With DFT-PBEsol, we obtain for Co3NiV2Si6 (space group No. 42) a mean density of states in a window of roughly ±0.4 eV centred on EF of 0.358 states/eV per atom, a Voigt–Reuss–Hill shear modulus of 86.69 GPa, a Young's modulus E in the Hill approximation of 226.5 GPa, a largest normal-mode wavenumber at the simulation cell's Brillouin-zone center of 427.6 cm⁻¹, an E_mix (ref. Co2VSi3 and Ni2VSi3, both P-4m2) of -27.94 meV/atom and a Poisson's ratio νH in the Hill approximation of 0.306. With rev-vdW-DF2, we obtain for HfNiGe (space group No. 62) a mean density of states in a window of roughly ±0.4 eV centred on EF of 0.399 states/eV per atom. With DFT-PBEsol, we obtain for ScNiRh2B2 (space group No. 66) a mean density of states in a window of roughly ±0.4 eV centred on EF of 0.415 states/eV per atom, a Voigt–Reuss–Hill shear modulus of 120.6 GPa, a Young's modulus E in the Hill approximation of 308.6 GPa, a largest normal-mode wavenumber at the simulation cell's Brillouin-zone center of 770.9 cm⁻¹, a Poisson's ratio νH in the Hill approximation of 0.280 and a polycrystalline P-wave velocity of 7.097 km/s. Calculations on corundum-type V2O3 (space group R-3c) with DFT-PBEsol yield a mean density of states in a window of roughly ±0.4 eV centred on EF of 0.514 states/eV per atom, a spin polarization near EF of 22.62 % and a largest atomic spin magnetic moment of 0.868 Bohr magnetons. As measured, V2O3 (R-3c) has an ordered moment of 1.2 μB (for V). With AM05, we obtain for Zr2GaC (space group C2/m) a mean density of states in a window of roughly ±0.4 eV centred on EF of 0.403 states/eV per atom. With DFT (LDA), we obtain for WTaC2 (space group No. 164) (same cell size and shape as TiTaC2) a mean density of states in a window of roughly ±0.4 eV centred on EF of 0.385 states/eV per atom. Calculations on InGeBi (space group Cm) with DFT (LDA) yield a mean density of states in a window of roughly ±0.4 eV centred on EF of 0.510 states/eV per atom. With r2SCAN+D3(BJ), we obtain for Mg8Cu2AlZn (space group No. 89) (+1% strain along [001], no Poisson relaxation) a mean density of states in a window of roughly ±0.4 eV centred on EF of 0.335 states/eV per atom.